We ran r2SCAN (CP2K, on a learned potential's structure) on a Σ = 5 (100) twist boundary in Cu and found that its specific resistance is 0.1516 fΩ m².